Computed values

| compound | symmetry | theory | remark | bulk modulus [GPa] | experiment |
|---|---|---|---|---|---|
| GaAl₅P₃As₃ | Pmm2 | PET-OMAD-S (machine-learned potential) | - | 74 | - |
| ordered YIn₁.₅Ga₁.₅N₄ | P3m1 | GGA-PBEsol | - | 139 | - |
| beta-tin nitride | P6₃/m | GGA-PBEsol | - | 115 | Sn3N4 (γ, spinel, Fd-3m): bulk modulus 149 GPa (equation of state) |
| MgHfIrAl | F-43m | HSE06 hybrid DFT | - | 145 | - |
| TiZn₂Sn intermetallic | P4/mmm | GGA-PBEsol | - | 107 | - |
| HfCuGa₅ intermetallic | P4/mmm | GGA-PBEsol | - | 98 | - |
| NaScOsH₆ (sodium scandium osmium hydride) | F4̄3m | PBEsol+D3(BJ) | - | 87 | - |
| ordered Na₂CuP₀.₅Sb₀.₅ | Amm2 | GGA-PBEsol | - | 31 | - |
| BaAuGa₂Al intermetallic | I4̄m2 | HSE06 hybrid DFT | - | 59 | - |
| ordered InP₀.₇₅Sb₀.₂₅ | Amm2 | DFT-LDA | - | 62 | - |
| Cs₂LiIrCl₆ (cesium lithium iridium chloride) | Fm3̄m | HSE12s | - | 23 | - |
| Sr₃La₂O₅Te | P4/mmm | SevenNet-l3i5 (machine-learned potential) | doubtful: it relaxed to a cell whose proportions differ from the given one's by over 8% | 57 | - |